Within r²SCAN+rVV10//rev-vdW-DF2, HCHO* → HCO* + H* on Ir(211) (remark: not checked against measurements) is found to have a reaction energy (each species adsorbed separately) of -0.77 eV.
the surface dissociation step AlH(CH₃)₂Cl* + * → Al(CH₃)₂Cl* + H* on Al/Ni-terminated NiAl(110) was studied in RPBE//rev-vdW-DF2 (remark: this method puts whole depositions too far uphill), where its reaction energy (each species adsorbed separately) equals -0.49 eV.
Within RPBE on rescaled r²SCAN geometries, a free-standing 0.41 nm thick (11-20) film of Os (P63/mmc) (3 atomic layers, 300 K, current along [1-100]) (remark: not checked against measurements; functionals differ widely on its moments) is found to have a ballistic conductance per width (Fermi level shifted by -0.2 eV) of 3.88 G₀/nm, a ballistic conductance per width (Fermi level shifted by -0.1 eV) of 4.52 G₀/nm, a ballistic conductance per width (Fermi level shifted by +0.1 eV) of 5.81 G₀/nm and a ballistic conductance per width (Fermi level shifted by +0.2 eV) of 5.58 G₀/nm.
Within PBEsol, the band of the bend of OH bonded to Hf (one mode per cell) at the reacting site after the step (O)2HfCl2* + H2O → (O)2HfCl(OH)* + HCl (earlier: HfCl4 binds at O-H and loses Cl as HCl, then the grafted group loses Cl as HCl to another O-H) on hydroxylated (1̄11) surface of monoclinic HfO₂ with 2.3 terminal OH/nm² and 2.3 bridging OH/nm² (cell covering 1.3 square nanometres) (remark: not checked against measurements; the product may have lower forms) is found to have an infrared intensity (per cell, field normal to the surface) of 14 km/mol.
Within r²SCAN+rVV10, Hf₀.₅Zr₀.₅O₂ (polar orthorhombic Pca2₁) doped with Mg on 3.12% of the cation sublattice and charge-balanced by vacancies on 1.56% of O sites (film orientation (001), biaxial strain -1%, one Zr₁₆Hf₁₅MgO₆₃ SQS, switching path: uniform, polar ↔ spacer layer swap) is found to have a mean travel of the anions relative to the cations of 0.561 Å and an effective charge of an anion over its travel of -2.00 e.
the gas-phase dissociation SnClBr → SnBr + Cl was studied in ωB97M-V//ωB97X-D3(BJ) (remark: not checked against measurements), where its bond dissociation energy at 0 K equals 3.87 eV.
Within ωB97M-V//ωB97X-D3(BJ), the gas-phase dissociative electron attachment e⁻ + SnMe3(NHtBu) → SnMe3⁻ + NHtBu (remark: not checked against measurements) is found to have a thermochemical threshold energy at 0 K of 1.52 eV.
An O atom (bonded to 3 In and 1 Zn; 2.73 Å from the defect) at an O vacancy holding one H (charge -1; as H on metal; the missing O was bonded to 2 In and 1 Zn; nearest metals Zn at 1.8 Å, In at 2.1 Å, In at 2.3 Å, In at 3.3 Å and In at 3.4 Å) in a-InGaZnO (In:Ga:Zn = 2:1:3) was studied in r2SCAN (remark: not checked against measurements; a learned potential made the glass; metals trap two of the electrons, and in HSE06 such forms are almost never as stable as charge +1; includes a lasting rearrangement of the glass; without the cell's charged background, about 0.2 eV higher per unit of positive charge; with the core hole its sign may differ), where its initial-state O 1s binding-energy shift (relative to its element's mean in the defect-free film) equals 0.00 eV and its initial-state O 1s binding-energy shift (relative to the same atom without the defect) equals 0.20 eV.
Off-center Cl on Al's site in tetragonal Al₄Ca (I4/mmm) (Al site, Wyckoff position 4d) was studied in RPBE + defect scattering theory (remark: not checked against measurements), where its residual resistivity in the dilute limit (averaged over directions) equals 39.9 μΩ cm per at.%.
Within HSE06 ΔSCF on r²SCAN geometries, the O atom (of those within 4 Å) whose 1s level changes most at an O vacancy (charge +2) in amorphous Ga-Zn mixed oxide with a molar Ga-to-Zn ratio of 1:5 (remark: not checked against measurements; a learned potential made the glass; without the cell's charged background, about 0.2 eV higher per unit of positive charge; some sites include a lasting rearrangement of the glass) is found to have a core-level O 1s binding-energy shift (relative to its element's mean in the defect-free film, mean over 8 sites) of 0.48 eV, a core-level O 1s binding-energy shift (relative to its element's mean in the defect-free film, lowest of 8 sites) of -0.92 eV and a core-level O 1s binding-energy shift (relative to its element's mean in the defect-free film, highest of 8 sites) of 1.34 eV.
Hydrogen in an interstitial position in α-SnO (P4/nmm) was studied in DD-RSH-CAM (remark: this charge state isn't settled), where its distance from the H atom to its nearest neighbour, Sn (charge +1) equals 1.69 Å.
Within r2SCAN, a Zn atom (neighbours O at 1.95, 1.96, 2.03 and 2.46 Å; nearest metal Zn at 3.01 Å; 2.07 Å from the defect) at an O vacancy holding one H (charge 0; as H on metal; the missing O was bonded to 2 Ga and 2 Zn; nearest metals Ga at 1.9 Å, Zn at 2.1 Å, Ga at 2.1 Å, Zn at 3.2 Å and Ga at 3.2 Å) in amorphous Ga-Zn mixed oxide with a molar Ga-to-Zn ratio of 2:1 (remark: not checked against measurements; a learned potential made the glass; the isotropic part lacks core polarization; this form is never the stable one in HSE06) is found to have an isotropic ⁶⁷Zn hyperfine coupling of 53.2 MHz, a principal ⁶⁷Zn hyperfine value (smallest in size) of 50.1 MHz, a principal ⁶⁷Zn hyperfine value (middle in size) of 50.5 MHz and a principal ⁶⁷Zn hyperfine value (largest in size) of 59.0 MHz.
an isolated pair of neutral H and Ga atoms (lowest electronic state found, relative to the separate atoms) was studied in scalar-relativistic CCSD(T) (remark: not checked against measurements), where its interaction energy (0.05 Å apart) equals 6094.8 eV, its interaction energy (0.07 Å apart) equals 3830.8 eV, its interaction energy (0.1 Å apart) equals 2253.9 eV, its interaction energy (0.125 Å apart) equals 1580.5 eV, its interaction energy (0.15 Å apart) equals 1159.7 eV and its interaction energy (0.2 Å apart) equals 672.4 eV.
the gas-phase dissociation Rh(thd)(CO)2⁻ → Rh(CO)2⁻ + thd (thd: 2,2,6,6-tetramethyl-3,5-heptanedionato) was studied in ωB97M-V//ωB97X-D3(BJ) (remark: not checked against measurements), where its dissociation energy at 0 K equals 3.00 eV.
An ordered monolayer of the phosphonic acid C4H11O3P (R-PO(OH)2 → RPO3H* + H*, R = butyl, H* on a surface anion) on bare Cu2O(111) (3.23 molecules per nm², 1 per cell) was studied in rev-vdW-DF2 (remark: a non-stoichiometric surface may be more stable; includes a rearrangement of the surface), where its number of gauche bonds in the tails equals 0 per cell, its mean number of bonds to the surface equals 1 per molecule and its bond length from the molecule's O to the surface's Cu equals 1.85 Å.
Within ωB97M-V//ωB97X-D3(BJ), gaseous VBr3 (name: vanadium tribromide) is found to have a change in the cation's energy on relaxing from the neutral's geometry of -0.29 eV and a change in the anion's energy on relaxing from the neutral's geometry of -0.47 eV.
a single Cu adatom on the W_0.75Bi_0.25 top layer of W(110) was studied in transition-state theory on PBEsol with r²SCAN+rVV10's prefactor (remark: not checked against measurements; the adatom is metastable, as it's lower once it enters or rearranges the surface; the added element's arrangement is assumed), where its rate per path of hopping in the easiest direction (25 °C) equals 0.027 s⁻¹, its rate per path of hopping in the easiest direction (100 °C) equals 21 s⁻¹, its rate per path of hopping in the easiest direction (250 °C) equals 41000 s⁻¹ and its rate per path of hopping in the easiest direction (400 °C) equals 2.8e+06 s⁻¹.
Within DD-PBE0 on HSE06 geometries, a substitutional magnesium impurity at the gallium site paired with a vacant oxygen site in beta-Ga₂O₃ (charge 0, spin 1/2, on the O site with 3 Ga at a mean 1.91 Å and the Ga site with 6 O at a mean 2.00 Å, about C1 symmetry, nucleus: Ga with 3 O at 1.84 to 1.87 Å, with the most spin) (remark: this charge is never the stable one; the isotropic part lacks core polarization) is found to have an isotropic ⁶⁹Ga hyperfine coupling a of 2428 MHz and an axial ⁶⁹Ga hyperfine coupling b (A∥ = a + 2b) of 80.4 MHz.
The reaction N-H* + MoCl5 → N-MoCl4* + HCl at a full inhibitor layer of benzoic acid (bound by PhCOOH + NH2* → C7H5O2* + NH3; 4.3 per nm²) on non-crystalline Si₃N₄ with 4.3 surface NH₂ and 4.3 surface NH per square nanometer (cell footprint 1.16 nm²) was studied in r²SCAN+rVV10 (remark: not checked against measurements; a higher saddle may lie on the way; an unconfirmed saddle; its edge-sharing tetrahedra may be unusually reactive; one patch of a glass that a learned potential made; the slab has a lower form), where its transition-state energy (relative to the separated reactants) equals 1.76 eV, its activation barrier (from the adsorbed state) equals 2.42 eV and its shift of the transition-state energy by the inhibitor (inhibited less uninhibited surface, each at its best site) equals 2.75 eV.
The recoil ejection of CH3 from the surface of α-cristobalite SiO2(101) with 4.9 OCH3 per nm² (T = 0 K, supercell area 1.63 nm², outward normal recoil of the whole CH₃ species, with its C atom 1.02 Å deeper than the topmost atom and 1 C–O bond to the surface) was studied in r²SCAN molecular dynamics (remark: not checked against measurements; the threshold for a recoil of one of its atoms alone could be quite different), where its threshold recoil energy equals 6.03 eV and its ratio of the threshold recoil energy to the frozen-atom removal energy equals 1.34.
Within transition-state theory on CCSD(T)//PBE0-D3(BJ), the gas-phase reaction Sn(NEt2)2 → Sn(NHEt)(NEt2) + C2H4 (remark: not checked against measurements) is found to have a log10 of the high-pressure rate constant in s⁻¹ (200 °C) of -14.8, a log10 of the high-pressure rate constant in s⁻¹ (300 °C) of -9.9 and a log10 of the high-pressure rate constant in s⁻¹ (400 °C) of -6.4.
Within r2SCAN, a-In-Ga-Zn-O (In:Ga:Zn = 1:1:2) containing an H_i defect (average for O sites with 1 In, 1 Ga and 1 Zn nearest neighbors) (remark: a learned potential made the glass; not checked against measurements) is found to have an energy relative to the average O site (charge +1) of -0.16 eV.
A substitutional boron impurity at the carbon site in 4H-SiC (P6₃mc) (C_k site, net magnetic moment 2 μB when the charge is +1 and 1 μB when it is 0) was studied in r2SCAN (remark: one charge would lose its carrier to a band; such values missed their lab check), where its relaxation energy (charge +1, from the geometry of charge 0) equals 0.16 eV, its Huang Rhys factor (charge +1, from the geometry of charge 0) equals 2.2, its effective phonon energy (charge +1, along the +1/0 configuration coordinate) equals 50 meV, its relaxation energy (charge 0, from the geometry of charge +1) equals 0.23 eV, its Huang Rhys factor (charge 0, from the geometry of charge +1) equals 3.0 and its effective phonon energy (charge 0, along the +1/0 configuration coordinate) equals 63 meV.
a self-trapped-hole peroxide center with net charge +2 in amorphous Ga-Zn mixed oxide ([Ga]:[Zn] = 5:1) (on atoms within a few Å of an O site at the top of the valence band, originally bonded to Zn at 1.89 Å, Ga at 1.90 Å, Zn at 1.95 Å) was studied in DD-PBE0 (remark: a learned potential made the glass; not checked against measurements, and a related check on crystals missed; one site in one model), where its transition level below conduction band (+2/0) equals 3.07 eV and its transition level above valence band (+2/0) equals 1.58 eV.
Within DLPNO-CCSD(T)/CBS//B3LYP-D4 plus ωB97M-V/SMD solvation, the solution-phase reaction HF + GeH(GeH₃)₃ → GeHF(GeH₃)₂ + GeH₄ (solvent: water) (in pure water, 1 M undissociated molecules, continuum solvation only) (remark: checked against only a few measurements; the continuum hydrates HF too weakly) is found to have a Gibbs energy of reaction at 25 °C of -6.6 kJ/mol.
WF6 adsorbed on a free monolayer of MoS2 (coverage 0.72 per nm², intact) was studied in RPA+rSE@PBEsol//r²SCAN+rVV10 (remark: not checked against measurements), where its adsorption energy (negative if bound) equals -0.28 eV.
Within r2SCAN, an In atom (with a share of the trapped electrons; neighbours O at 2.07, 2.11, 2.14 and 2.50 Å; nearest metal Ga at 2.78 Å; 1.57 Å from the defect) at an O vacancy (charge 0; the missing O was bonded to 2 In and 1 Ga; nearest metals In at 1.6 Å, Ga at 1.9 Å, In at 2.0 Å, Ga at 3.2 Å and Ga at 3.2 Å) in amorphous In-Ga-Zn oxide (In:Ga:Zn = 1:3:2) (remark: not checked against measurements; a learned potential made the glass; with the core hole its sign may differ) is found to have an initial-state In 1s binding-energy shift (relative to its element's mean in the defect-free film) of 0.35 eV and an initial-state In 1s binding-energy shift (relative to the same atom without the defect) of 0.42 eV.
Within HSE06 on r²SCAN geometries, a Zn atom (bonded to 4 O; 3.06 Å from the defect) at an O vacancy holding one H (charge -1; as H on metal; the missing O was bonded to 2 In and 2 Zn; nearest metals In at 1.7 Å, Zn at 1.8 Å, In at 2.1 Å, Zn at 2.3 Å and Ga at 3.4 Å) in a-InGaZnO₄ at a low density of 5.24 g/cm³ (remark: such values missed their lab check; a learned potential made the glass; it may ionize in a larger cell; metals trap two of the electrons, and in HSE06 such forms are almost never as stable as charge +1) is found to have a quadrupole coupling C_Q of ⁶⁷Zn of -11.2 MHz.
the Cu(111) surface with adsorbed single Cu atoms (0.9 nm² of surface per periodic cell) was studied in rev-vdW-DF2 (remark: not checked against measurements; lies above a mixture of thinner and denser layers in rev-vdW-DF2), where its mean formation energy per adsorbate (4.4 per nm², against Cu(s)) equals 0.51 eV, its mean formation energy per adsorbate (6.7 per nm², against Cu(s)) equals 0.42 eV, its mean formation energy per adsorbate (8.9 per nm², against Cu(s)) equals 0.30 eV, its mean formation energy per adsorbate (11.1 per nm², against Cu(s)) equals 0.24 eV, its mean formation energy per adsorbate (13.3 per nm², against Cu(s)) equals 0.16 eV and its mean formation energy per adsorbate (15.5 per nm², against Cu(s)) equals 0.09 eV.
gaseous GaMe2(CH2SiMe3) (name: dimethyl(trimethylsilylmethyl)gallium) was studied in PBE0-D3(BJ)//ωB97X-D3(BJ) (remark: not checked against measurements; the ion is at best metastable), where its adiabatic electron affinity equals 0.01 eV and its anion vertical detachment energy equals 0.78 eV.
Within LDA on r²SCAN+rVV10 geometries, La in place of Hf at the head-to-tail 90° domain wall on (011) in polar orthorhombic (Pca21) HfO2 (a twin that exchanges b and c, by the operation (a,c,b), charge -1, defect at (0, 0, 0) of the non-polar parent's cell, one defect per 74 Å² of wall) (remark: not checked against measurements; the periodic cell distorts the wall's potential step; the wall slides freely from some places; the wall is held partway through a step, so it depends on the defects' spacing; uncorrected for its images' field, which can attract the wall) is found to have a binding energy to the wall (positive if they attract) of 0.184 eV.
dissociative electron ionisation of isolated BCl₃(OH₂) (products: BCl₃, H₂O⁺, 2 e⁻) was studied in PBE0-D3(BJ)//ωB97X-D3(BJ) (remark: not checked against measurements), where its thermochemical threshold energy at 0 K equals 12.63 eV.